First-principles data

1. AlN, Tc-on-Al substitution, charge +1, spin 1/2, about Cs symmetry, nucleus: N with 3 Al at 1.90 to 1.92 Å and 1 Tc at 1.96 Å, 1.96 Å from the atom with the most spin, mean of 2 alike: DD-PBE0 on HSE06 geometries a_iso(¹⁴N) -1.85 MHz, nitrogen-14 anisotropic hyperfine parameter (A∥ − a)/2 1.88 MHz, ¹⁴N nuclear quadrupole coupling constant -1.32 MHz, net spin within the atom's Voronoi cell 0.021 electrons